clean Ru(0001), reaction Hf(OiPr)4 → C12H27HfO4* + H* (by C-H scission; Hf(OiPr)4 = tetraisopropoxohafnium) at a full inhibitor layer of (dimethylamino)trimethylsilane (bound by SiMe3(NMe2) → SiC5H14N* + ½ H2; 1.9 per nm²), supercell area of 1.57 nm²; r2SCAN+rVV10 (remark: not checked against measurements; the inhibitors move aside, over an unknown barrier); final-state energy with products adsorbed, relative to reactants at infinite separation: -0.58 eV